When antipolar orthorhombic (Pbca) HfO2 with Zr on 75% of the cation sites, with the dopants filling adjacent cation planes in turn, normal to the polar phase's a axis (variable-cell relaxation to zero stress, Zr$_{24}$Hf$_{8}$O$_{64}$ supercell) is calculated with r2SCAN+rVV10, the volume per cation site is 33.45 Å³. When Ti-terminated FeB-type TiSi(100) with a flat, clean surface (cut with its top layer 0.86 Å above the next (Si) layer, primitive surface cell) is calculated with r2SCAN meta-GGA (remark: not checked against measurements), the fraction of electrons reflected into another band is 0.23. We ran harmonic transition-state theory on RPBE//rev-vdW-DF2 on the reaction MoO2F2* → MoO2F* + F* on Mo(110) precovered with 23.2 B per nm² (1.12 nm² cell) (remark: may be too fast, as any rise to the separated fragments isn't counted; the reactant is unbound in this method, so this means little) and found that its log10 of the forward rate constant in s⁻¹ (200 °C) is 7.3, its log10 of the forward rate constant in s⁻¹ (300 °C) is 8.1 and its log10 of the forward rate constant in s⁻¹ (400 °C) is 8.7. We ran DFT-LDA on Zn-Mo codoped zincblende GaN with 12.5% and 4.17% of the cations replaced, respectively (zero pressure, one Ga$_{40}$Zn$_{6}$Mo$_{2}$N$_{48}$ SQS) (remark: not checked against measurements) and found that its energy relative to the wurtzite phase is 0.8 meV per formula unit. When 2H-MoSe$_{2}$ (space group P63/mmc) doped with 2.0×10²¹ cm⁻³ arsenic occupying 6.25% of the selenium sites (non-SOC calculation, bulk layered phase, ordered array of charge-neutral dopants, undoped lattice constants from r2SCAN+rVV10) is calculated with r2SCAN on r2SCAN+rVV10 geometries (remark: not checked against measurements; the sampled k-points may miss some valleys), the Fermi level below the valence band edge (undoped host with as many holes in jellium) is 0.464 eV. We ran r2SCAN+rVV10 on the reaction MoF6 → MoF5* + F* (with one of the surface's O pulled off it and onto the Mo in the product's settled form) on non-crystalline HfO$_{2}$ with 6.7 surface OH groups per square nanometer (1.19 nm² supercell) (remark: this method missed its lab check on barriers; a higher saddle may lie on the way; includes a rearrangement of the surface; one patch of a glass that a learned potential made; other bonds change too) and found that its activation barrier (from the adsorbed state) is 0.52 eV. We ran rev-vdW-DF2 on an ordered monolayer of the thiol C2H6S (R-SH → RS* + ½ H2, R = ethyl) on clean W(110) (Γ = 3.54 molecules nm⁻², 1/cell) (remark: not checked against measurements) and found that its reaction energy per molecule (from the uncoated surface and the gas, negative if favourable) is -2.57 eV, its reaction energy per area (from the uncoated surface and the gas, negative if favourable) is -9.1 eV/nm² and its work function of the uncoated surface is 5.07 eV. We ran RPBE on rescaled rev-vdW-DF2 geometries on a single titanium solute atom on a substitutional site 4.5 Å below the (111) surface of palladium (remark: the same calculation in rev-vdW-DF2 missed its lab check on pure metals) and found that its substitution energy (Ti taken from solid Ti, Pd returned to solid Pd) is -3.23 eV. We ran RPBE on r2SCAN geometries on a substitutional gallium impurity at the silicon site (Ga$_{Si}$) in nickel monosilicide [Pnma, orthorhombic] (remark: not checked against measurements) and found that its solution energy (against bulk Ga and bulk Si) is 0.18 eV. We ran r2SCAN meta-GGA on a self-supporting film (orientation (112), thickness 0.69 nm) of titanium trialuminide [I4/mmm, tetragonal] (D022 structure, 3 atomic layers, 300 K, current along [1-10]) (remark: not checked against measurements; magnetic here, unlike the bulk, perhaps spuriously; functionals differ widely on its moments) and found that its ballistic conductance per width (Fermi level shifted by -0.2 eV) is 4.35 G₀/nm, its ballistic conductance per width (Fermi level shifted by -0.1 eV) is 3.50 G₀/nm, its ballistic conductance per width (Fermi level shifted by +0.1 eV) is 3.25 G₀/nm and its ballistic conductance per width (Fermi level shifted by +0.2 eV) is 3.57 G₀/nm. When random substitution of copper by silicon in copper [Fm$\bar{3}$m, cubic] (concentration of 5.8 per 100 host sites) is calculated with DFT (PBEsol), the density of states at the Fermi level is 0.30 states/(eV atom). We ran ωB97M-V//r2SCAN+rVV10 on N,N'-dimethylacetamidine adsorbed on α-cristobalite SiO2(101) with 4.9 single silanols per nm² (coverage 0.61 per nm², reacted: C4H11N2 (with H from the surface, unbound)) (remark: the same calculation in r2SCAN+rVV10 missed its lab check; other products may be lower) and found that its reactive adsorption energy from the gas (negative if exothermic) is -1.29 eV.